Calculated properties

Calculations on the (11-20) surface of RhAl3 in P63/mmc (6.4 Å film) with r2SCAN+D3(BJ) yield a density of states within about 0.2 eV of the Fermi energy of 0.325 states/eV per atom.

With HSE06, we obtain for YRh4Ga2Al in R-3m a density of states within about 0.2 eV of the Fermi energy of 0.198 states/eV per atom.

Calculations on DyNiIn2 in Cmcm with HSE06 yield a density of states within about 0.2 eV of the Fermi energy of 0.361 states/eV per atom, a spin polarization around the Fermi energy of -11.14 % and a maximum local spin moment of 5.102 Bohr magnetons.

With PBEsol, we obtain for a (100) film of CaPd2Sn (~8 Å thick, indexed on the ordered crystal's axes) a density of states within about 0.2 eV of the Fermi energy of 0.545 states/eV per atom.

Calculations on Y2SnN in P63/mmc with r²SCAN yield a density of states within about 0.2 eV of the Fermi energy of 0.297 states/eV per atom.

Calculations on the Fe2PtNi4(010) surface in Cm (thickness t = 5.1 Å) with HSE06 yield a density of states within about 0.2 eV of the Fermi energy of 0.254 states/eV per atom, a spin polarization around the Fermi energy of 12.39 % and a maximum local spin moment of 3.563 Bohr magnetons.

With TM, we obtain for the MoRh2Zn(110) surface in P4/mmm (thickness t = 5.9 Å) a density of states within about 0.2 eV of the Fermi energy of 1.066 states/eV per atom.

With r²SCAN, we obtain for the Ti5MoC6(010) surface in C2/m (thickness t = 13.7 Å) a density of states within about 0.2 eV of the Fermi energy of 0.325 states/eV per atom.

Calculations on a (001) film of MgY2Se3 (~9 Å thick, indexed on the ordered crystal's axes) with PBEsol yield a density of states within about 0.2 eV of the Fermi energy of 0.538 states/eV per atom.

With r²SCAN, we obtain for a (001) film of Au2Cu (roughly 11 angstroms thick) (remark: doubtful) a density of states within about 0.2 eV of the Fermi energy of 0.239 states/eV per atom.

Calculations on the Ca3Zn(010) surface in Pnma (thickness t = 5.0 Å) with r2SCAN+rVV10 yield a density of states within about 0.2 eV of the Fermi energy of 1.002 states/eV per atom.

With r²SCAN, we obtain for the Th2Al2C3(010) surface in Pnnm (thickness t = 11.5 Å) a density of states within about 0.2 eV of the Fermi energy of 0.181 states/eV per atom.

With LDA, we obtain for the HfIrCuAl(110) surface in F-43m (thickness t = 11.0 Å) a density of states within about 0.2 eV of the Fermi energy of 0.530 states/eV per atom.

Calculations on the Ti4VGe3(101) surface in I4/mcm (thickness t = 6.6 Å) with LDA yield a density of states within about 0.2 eV of the Fermi energy of 1.172 states/eV per atom.

Calculations on the W3RuIr2(101) surface in P4/mmm (thickness t = 5.4 Å) with r2SCAN+SOC yield a density of states within about 0.2 eV of the Fermi energy of 0.788 states/eV per atom.

With r²SCAN, we obtain for the Mg3PdZn(001) surface in C2/m (thickness t = 11.3 Å) a density of states within about 0.2 eV of the Fermi energy of 0.417 states/eV per atom.

Calculations on the (100) surface of TiTa2Nb2 in C2/m (13.4 Å film) with r²SCAN yield a density of states within about 0.2 eV of the Fermi energy of 1.259 states/eV per atom.

Calculations on PtBi2Se in R-3m with PBEsol yield a density of states within about 0.2 eV of the Fermi energy of 0.489 states/eV per atom, an average electron speed at the Fermi level of 9.235 10⁵ m/s, a Hill-averaged shear modulus GH of 22.13 GPa, a VRH-averaged elastic modulus E of 60.95 GPa, a C11 of 104.3 GPa and a C12 of 55.34 GPa.

With MS-B86bl, we obtain for Ag3Cu in R-3m a density of states within about 0.2 eV of the Fermi energy of 0.273 states/eV per atom.

With HSE06, we obtain for the Ti5Sn(100) surface in Cmmm (thickness t = 4.0 Å) a density of states within about 0.2 eV of the Fermi energy of 0.645 states/eV per atom.

With vdW-DF-cx, we obtain for MnNi5 in Cmmm a density of states within about 0.2 eV of the Fermi energy of 1.244 states/eV per atom, a spin polarization around the Fermi energy of -24.29 % and a maximum local spin moment of 2.998 Bohr magnetons.

With PBEsol, we obtain for the V4Cr5(100) surface in I4/mmm (thickness t = 8.6 Å) a density of states within about 0.2 eV of the Fermi energy of 1.213 states/eV per atom.

Calculations on a (010) film of PtAg3 (film thickness ~8 Å, {110}-oriented with respect to the parent cubic axes, Cd in place of the outermost Ag) with PBEsol yield a density of states within about 0.2 eV of the Fermi energy of 0.445 states/eV per atom.

With LDA, we obtain for the SrAu2ZnSn(100) surface in I-4m2 (thickness t = 4.4 Å) a density of states within about 0.2 eV of the Fermi energy of 0.707 states/eV per atom.

Calculations on the V2W(10-10) surface in P-3m1 (thickness t = 7.3 Å) with HSEsol yield a density of states within about 0.2 eV of the Fermi energy of 0.781 states/eV per atom.

Calculations on the HgSnBi2(11-20) surface in R-3m (thickness t = 8.8 Å) with r²SCAN yield a density of states within about 0.2 eV of the Fermi energy of 0.591 states/eV per atom.

Calculations on the (010) surface of TaPt2Se3Te3 in Cm (3.8 Å film) with PBEsol yield a density of states within about 0.2 eV of the Fermi energy of 0.560 states/eV per atom.

Calculations on the Ga3NAsSb(100) surface in Imm2 (thickness t = 3.7 Å) with r2SCAN+SOC yield a density of states within about 0.2 eV of the Fermi energy of 0.160 states/eV per atom.

With r2SCAN+SOC, we obtain for the Ta3Mo(100) surface in I4/mmm (thickness t = 6.9 Å) (remark: doubtful) a density of states within about 0.2 eV of the Fermi energy of 1.169 states/eV per atom.

Calculations on RhCu8 in I4/mmm with LDA yield a density of states within about 0.2 eV of the Fermi energy of 0.422 states/eV per atom.

Calculations on a (100) film of TiIrAl2 (about 8 Å thick) with MVS yield a density of states within about 0.2 eV of the Fermi energy of 0.370 states/eV per atom.

Calculations on the LaSc5Rh4(101) surface in P4/mmm (thickness t = 12.6 Å) with r2SCAN+SOC (remark: doubtful) yield a density of states within about 0.2 eV of the Fermi energy of 0.623 states/eV per atom.